Calculated properties

| crystal | space group | case | method | result | experimental value |
|---|---|---|---|---|---|
| Li6Sb2O7 | P1 | - | r2SCAN | density 4.28 g/cm³; energy above competing phases 38 meV/atom; cohesive energy 4.23 eV/atom | - |
| ordered Sn0.6Ge0.4 | I-4 | - | r2SCAN | density 5.55 g/cm³; energy above competing phases 33 meV/atom; cohesive energy 3.48 eV/atom; states at Fermi level 0.01 per eV per atom | - |
| HgNi3XeO8 | R-3m | - | r²SCAN+U | density 5.68 g/cm³; energy above competing phases 307 meV/atom | - |
| TiP2 | P4/nmm | - | r²SCAN+rVV10 | density 4.29 g/cm³; cohesive energy 4.88 eV/atom; states at Fermi level 0.40 per eV per atom | TiP2 (phase not stated): density = 4.272 g/cm³ (X-ray) |
| RuTaO5 | P21/c | - | r²SCAN+rVV10 | density 7.50 g/cm³; energy above competing phases 68 meV/atom; cohesive energy 6.22 eV/atom; states at Fermi level 0.21 per eV per atom | - |
| Rh3PtZn3Ge | R3m | - | r2SCAN | density 11.84 g/cm³; cohesive energy 4.36 eV/atom; states at Fermi level 0.148 per eV per atom | - |
| HfN | R-3m | - | r2SCAN | density 13.76 g/cm³; energy above competing phases 39 meV/atom; cohesive energy 7.45 eV/atom; states at Fermi level 0.28 per eV per atom | HfN (Fm-3m): density = 13.8 g/cm³, cohesive energy = 371 kcal/mol |
| Y2Cr2S5 | P2/c | - | r²SCAN+rVV10 | density 3.85 g/cm³; energy above competing phases 49 meV/atom; cohesive energy 5.21 eV/atom | - |
| LaZnO2 | P21/c | - | r2SCAN | density 5.86 g/cm³; energy above competing phases 115 meV/atom; cohesive energy 5.37 eV/atom | - |
| TiF2 | P-31m | - | r²SCAN+U | density 3.63 g/cm³ | TiF2 (phase not stated): density = 3.79 g/cm³ (powder, 298 K) |
| La2MnGa10 | I4/mmm | - | PBEsol | density 6.97 g/cm³; energy above competing phases 45 meV/atom; states at Fermi level 0.40 per eV per atom | - |
| Ru3In2Sn5 | I-43m | nonmagnetic calculation | r2SCAN | density 9.01 g/cm³; cohesive energy 4.10 eV/atom; states at Fermi level 0.545 per eV per atom | - |
| Fe3N3H2 | Cm | - | r2SCAN | density 4.33 g/cm³; energy above competing phases 140 meV/atom; cohesive energy 4.19 eV/atom; states at Fermi level 0.09 per eV per atom | - |
| Mo2PdCu | I4/mmm | - | r2SCAN | density 10.51 g/cm³; energy above competing phases 207 meV/atom; cohesive energy 4.67 eV/atom; states at Fermi level 0.93 per eV per atom | - |
| CuAlS2 | Pmc21 | - | r2SCAN | density 3.50 g/cm³; energy above competing phases 13 meV/atom; cohesive energy 4.31 eV/atom | CuAlS2 (I-42d): density = 3.45 g/cm³ |
| BaCa2V18O48 | P-1 | - | r²SCAN+U | density 3.30 g/cm³; energy above competing phases 35 meV/atom | - |